strontium calcium ruthenium oxide (SrCaRu2O6) (I-42m, tetragonal), -1% uniaxial strain along [100] | r2SCAN | c 7.658 Å | density 6.008 g/cm³ | average nearest-neighbor distance 2.058 Å | shortest Sr–neighbor distance in the first coordination shell 2.498 Å | maximum first-shell bond length around strontium 3.035 Å | average transverse strain 0.326 %
lanthanum scandium aluminum oxide (La2ScAlO6) (I4/m, tetragonal), -1% uniaxial strain along [100] | PBEsol | c 7.871 Å | density 6.277 g/cm³ | average nearest-neighbor distance 2.028 Å | shortest O–neighbor distance in the first coordination shell 1.890 Å | maximum first-shell bond length around oxygen 2.065 Å | average transverse strain 0.253 %
lithium manganese fluoride (LiMnF3) (R-3, rhombohedral), -1% biaxial strain in the (11-20) plane | r2SCAN | c 13.74 Å | density 3.646 g/cm³ | average nearest-neighbor distance 1.983 Å | shortest Li–neighbor distance in the first coordination shell 1.960 Å | maximum first-shell bond length around lithium 2.142 Å | perpendicular strain ε⊥ along the (11-20) normal 1.016 %
Ir2Pd2GeSi (P3m1), +1.5% biaxial strain in the (10-10) plane | PBE | c 6.294 Å | density 12.56 g/cm³ | average nearest-neighbor distance 2.462 Å | shortest Ge–neighbor distance in the first coordination shell 2.456 Å | maximum first-shell bond length around germanium 2.578 Å | perpendicular strain ε⊥ along the (10-10) normal -1.739 %
WNbS2Se2 (P-6m2, hexagonal), +3% uniaxial strain along [11-20] | PBE+D3(BJ) | c 12.35 Å | density 7.085 g/cm³ | average nearest-neighbor distance 2.491 Å | shortest Nb–neighbor distance in the first coordination shell 2.558 Å | maximum first-shell bond length around niobium 2.578 Å | average transverse strain -0.624 %
rhombohedral elemental antimony (R-3m, rhombohedral), -0.75% biaxial strain in the (10-10) plane | PBEsol | c 10.97 Å | density 6.827 g/cm³ | average nearest-neighbor distance 2.923 Å | shortest Sb–neighbor distance in the first coordination shell 2.923 Å | maximum first-shell bond length around antimony 3.281 Å | perpendicular strain ε⊥ along the (10-10) normal 0.694 % [experiment: unstrained Sb (A7, R-3m): a = 4.307, c = 11.273 Å (299 K); unstrained Sb (R-3m): density 6.62 g/cm³ (as-cast)]
MnZn3 (P4/mmm), +2.25% biaxial strain in the (100) plane | PBE | c 3.746 Å | density 7.371 g/cm³ | average nearest-neighbor distance 2.671 Å | shortest Zn–neighbor distance in the first coordination shell 2.671 Å | maximum first-shell bond length around zinc 2.749 Å | perpendicular strain ε⊥ along the (100) normal -1.824 %
ordered Sc0.8In0.2N (R-3m, rhombohedral), -0.75% uniaxial strain along [11-20] | r2SCAN | c 39.21 Å | density 5.194 g/cm³ | average nearest-neighbor distance 2.254 Å | shortest In–neighbor distance in the first coordination shell 2.303 Å | maximum first-shell bond length around indium 2.319 Å | average transverse strain 0.160 %
YSc2InN4 (I4/mmm), +0.75% uniaxial strain along [100] | PBEsol | c 9.193 Å | density 5.829 g/cm³ | average nearest-neighbor distance 2.298 Å | shortest Sc–neighbor distance in the first coordination shell 2.297 Å | maximum first-shell bond length around scandium 2.338 Å | average transverse strain -0.176 %
PbBaZr2O6 (P4/mmm), -1% uniaxial strain along [100] | r2SCAN | c 8.382 Å | density 7.101 g/cm³ | average nearest-neighbor distance 2.255 Å | shortest Zr–neighbor distance in the first coordination shell 2.072 Å | maximum first-shell bond length around zirconium 2.117 Å | average transverse strain 0.227 %
low cristobalite (silicon(IV) oxide) | PBEsol (remark: doubtful) | c 6.976 Å [experiment: a = 4.97, c = 6.92 Å (α cristobalite)]
Cu6SeO5 (P3m1, trigonal), at 1.5 GPa | PBE (remark: doubtful) | c 16.94 Å
VTi6SiC4 (P-6m2, hexagonal), +2% biaxial strain in the (10-10) plane | PBEsol | c 18.51 Å | density 4.688 g/cm³ | average nearest-neighbor distance 2.202 Å | shortest V–neighbor distance in the first coordination shell 2.879 Å | maximum first-shell bond length around vanadium 3.072 Å | perpendicular strain ε⊥ along the (10-10) normal -1.102 %
YLuAl2O6 (P-3m1), +1.6% biaxial strain in the (10-10) plane | PBE | c 11.70 Å | density 5.728 g/cm³ | average nearest-neighbor distance 1.953 Å | shortest Y–neighbor distance in the first coordination shell 2.256 Å | maximum first-shell bond length around yttrium 2.273 Å | perpendicular strain ε⊥ along the (10-10) normal -1.562 %
barium aluminum tantalate (Ba2AlTaO6) (P4/mmm, tetragonal), +1% biaxial strain in the (100) plane | PBEsol | c 8.077 Å | density 7.417 g/cm³ | average nearest-neighbor distance 2.133 Å | shortest Ta–neighbor distance in the first coordination shell 1.980 Å | maximum first-shell bond length around tantalum 2.019 Å | perpendicular strain ε⊥ along the (100) normal -0.612 %
lead tin telluride (PbSn4Te5) (I4/mmm, tetragonal), +2% uniaxial strain along [100] | PBEsol | c 31.59 Å | density 6.883 g/cm³ | average nearest-neighbor distance 3.141 Å | shortest Sn–neighbor distance in the first coordination shell 3.127 Å | maximum first-shell bond length around tin 3.176 Å | average transverse strain -0.607 %
MoSiC2 (R3m), +2.4% biaxial strain in the (10-10) plane | PBE | c 17.17 Å | density 5.076 g/cm³ | average nearest-neighbor distance 1.953 Å | shortest C–neighbor distance in the first coordination shell 1.878 Å | maximum first-shell bond length around carbon 2.046 Å | perpendicular strain ε⊥ along the (10-10) normal -1.547 %
Na2Pt (P63/mmc), +1% biaxial strain in the (10-10) plane | PBE | c 6.196 Å | density 6.104 g/cm³ | average nearest-neighbor distance 2.931 Å | shortest Pt–neighbor distance in the first coordination shell 2.847 Å | maximum first-shell bond length around platinum 3.272 Å | perpendicular strain ε⊥ along the (10-10) normal -0.817 %
zirconium vanadium carbide (ZrVC2) (R-3m, rhombohedral), -2.4% uniaxial strain along [11-20] | PBE | c 15.43 Å | density 6.391 g/cm³ | average nearest-neighbor distance 2.163 Å | shortest C–neighbor distance in the first coordination shell 2.121 Å | maximum first-shell bond length around carbon 2.305 Å | average transverse strain 0.547 %
titanium orthosilicate (TiSiO4) (I4_1md, tetragonal), -1.5% biaxial strain in the (100) plane | PBE | c 5.660 Å | density 4.240 g/cm³ | average nearest-neighbor distance 1.791 Å | shortest O–neighbor distance in the first coordination shell 1.731 Å | maximum first-shell bond length around oxygen 1.969 Å | perpendicular strain ε⊥ along the (100) normal 0.698 %
yttrium scandium aluminum nitride (YSc2Al2N5) (R3m, rhombohedral), -0.75% biaxial strain in the (10-10) plane | PBE | c 38.09 Å | density 4.645 g/cm³ | average nearest-neighbor distance 2.183 Å | shortest Sc–neighbor distance in the first coordination shell 2.225 Å | maximum first-shell bond length around scandium 2.247 Å | perpendicular strain ε⊥ along the (10-10) normal 0.489 %
Co3NiSi4 (R3), -2% biaxial strain in the (11-20) plane | PBEsol | c 7.496 Å | density 6.934 g/cm³ | average nearest-neighbor distance 2.287 Å | shortest Co–neighbor distance in the first coordination shell 2.261 Å | maximum first-shell bond length around cobalt 2.777 Å | perpendicular strain ε⊥ along the (11-20) normal 1.683 %
TaTi2C2Si (P-6m2), -0.8% uniaxial strain along [11-20] | r2SCAN | c 17.70 Å | density 7.439 g/cm³ | average nearest-neighbor distance 2.229 Å | shortest Si–neighbor distance in the first coordination shell 2.658 Å | maximum first-shell bond length around silicon 2.693 Å | average transverse strain 0.214 %
PbZrO2Se (P4mm), -2% biaxial strain in the (100) plane | PBE | c 6.036 Å | density 6.948 g/cm³ | average nearest-neighbor distance 2.289 Å | shortest Se–neighbor distance in the first coordination shell 2.590 Å | maximum first-shell bond length around selenium 2.590 Å | perpendicular strain ε⊥ along the (100) normal 1.611 %